Q: What does GGA-PBEsol give for the (101) facet of tetragonal In₂Ir (space group No. 140) (8.5 Å thick)?
A: The calculated band gap is 0.00 eV.

Task: estimate the r2SCAN-L result for a neutral Ca-on-Sb antisite (CaSb) in hexagonal CaSb (space group No. 194) (antimony-rich, 32 atoms/cell) (remark: doubtful: it includes the strain energy of another functional's geometry).
Answer: formation energy 2.70 eV

Q: What does GGA-PBEsol give for the (10-10) surface of Mg3La3PdIn2 (space group P-62m) (19.8 Å film)?
A: The surface energy per unit area is 1.06 J/m².

Q: What does DFT-LDA give for P incorporated on the Si sublattice (PSi) (site 2 of 3) in a sheet of ordered Ge₀.₄Si₀.₆C (1 of 12 replaced)?
A: The density of electronic states g(E) within roughly 0.4 eV on either side of the Fermi level is 0.111 states/eV per atom.

Q: What does HISS give for C incorporated on the N sublattice (CN) in triclinic K₂N₂F (space group No. 2) (1 of 14 replaced) (remark: doubtful: the cell isn't fully relaxed)?
A: The density of electronic states g(E) within roughly 0.4 eV on either side of the Fermi level is 0.168 states/eV per atom.

Q: What does MACE-MPA-0 (machine-learned potential) give for tetragonal Al₈Rh₂Eu₂SiGe₃ (space group No. 107)?
A: The isotropic shear modulus μ (Hill approximation) is 41.39 GPa, the aggregate Young's modulus Y (VRH) is 105.3 GPa, the frequency of the highest optical mode at Γ in the computed cell is 365.4 cm-1, the ΔH_mix relative to EuRhAl₄Si₂ (P4/mmm) and EuRhAl₄Ge₂ (P4/mmm) is 3.471 meV atom⁻¹, the Poisson's ratio (Voigt–Reuss–Hill average) is 0.272 and the longitudinal wave velocity of the polycrystalline aggregate is 4.945 km s⁻¹.

Task: estimate the LAK result for the (001) facet of orthorhombic Sn₂BaO₃ (space group No. 74) (10.3 Å thick).
Answer: ionization potential (IP) 4.45 eV

Q: What does HSE give for the (10-10) surface of Ba3MnSb2O6 (space group P-3m1) (5.0 Å film) (remark: doubtful: it includes the strain energy of another functional's geometry)?
A: The surface energy per unit area is 0.65 J/m².